We ran DFT-r2SCAN on Sc2AlN3 [C2/m] and found that its compression modulus is 182 GPa.

When Sr5EuYAl(BO3)6 [P1] is calculated with DFT-r2SCAN, the compression modulus is 94 GPa.

We ran DFT-r2SCAN on GdFeO3-type LaTiO3 and found that its compression modulus is 172 GPa.

When AlIr2O6 [Pbcn] is calculated with DFT-r2SCAN, the compression modulus is 243 GPa.

When Ca5LaNi9 [P31m] is calculated with r²SCAN+rVV10, the compression modulus is 45 GPa.

We ran DFT-r2SCAN on MnTh2N3 [Immm] and found that its compression modulus is 203 GPa.

When Tl3ScIn2Se6 [C2/m] is calculated with r²SCAN+rVV10, the compression modulus is 49 GPa.

When Ag3BiAl4O12 [Im-3] is calculated with DFT-r2SCAN, the compression modulus is 216 GPa.

When KC3H3O4N2·H2O [Pnnm] is calculated with DFT-r2SCAN, the compression modulus is 23 GPa.

When CsCu7Sn8 [P-3m1] is calculated with r²SCAN+rVV10, the compression modulus is 63 GPa.

When Ag3SO4 [Fm-3m] is calculated with DFT-r2SCAN, the compression modulus is 75 GPa.

We ran DFT-r2SCAN on NiCuBe2 [Fm-3m] and found that its compression modulus is 174 GPa.

When Gd16MnSi7O40 [P1] is calculated with DFT-r2SCAN, the compression modulus is 136 GPa.

When CsNaWOF6 [Cmc21] is calculated with DFT-r2SCAN, the compression modulus is 33 GPa.

When CdSn4S8 [F-43m] is calculated with r²SCAN+U, the compression modulus is 47 GPa.

When Y6Ti21C26 [Fm-3m] is calculated with DFT-r2SCAN, the compression modulus is 207 GPa.

When CuTe2 [Pa-3] is calculated with r²SCAN+D4, the compression modulus is 59 GPa.

We ran DFT-r2SCAN on NiZnSb [F-43m] and found that its compression modulus is 112 GPa.

We ran r²SCAN+rVV10 on Mg2CdTe3 [P42/mmc] and found that its compression modulus is 31 GPa.

When YGa2 [P6/mmm] is calculated with DFT-r2SCAN, the compression modulus is 82 GPa.

We ran r²SCAN+U on Li3Mg5Ti14Si2O32 [P1] and found that its compression modulus is 141 GPa.

When Fe2GaB2 [Cmmm] is calculated with DFT-r2SCAN, the compression modulus is 226 GPa.

We ran DFT-PBEsol on La3Y2Al3O12 [Ia-3d] and found that its compression modulus is 145 GPa.

We ran r²SCAN+rVV10 on Ag2Hg2NiF18 [P-3] and found that its compression modulus is 30 GPa.

When TiRe24Ga4 [I-43m] is calculated with DFT-r2SCAN, the compression modulus is 321 GPa.

When 27H-SiC [P3m1] is calculated with DFT-r2SCAN, the compression modulus is 226 GPa. Experiment gives SiC (phase not stated) a bulk modulus of 214 GPa (ceramic, armour-grade tile, density 3.152 g/cm3, ultrasonic).

We ran DFT-r2SCAN on Y8AlSi2O16(AsO4) [P1] and found that its compression modulus is 91 GPa.

We ran r²SCAN+rVV10 on Co3Se4 [P-3m1] and found that its compression modulus is 76 GPa.

When Sc12Hf11WN24 [P-3m1] is calculated with DFT-r2SCAN, the compression modulus is 247 GPa.

We ran DFT-PBEsol on BeScAlO4 [Pnma] and found that its compression modulus is 203 GPa.

We ran DFT-r2SCAN on K2MgTe2 [Ibam] and found that its compression modulus is 18 GPa.

When HgMo2Te4 [P-3m1] is calculated with r²SCAN+rVV10, the compression modulus is 37 GPa.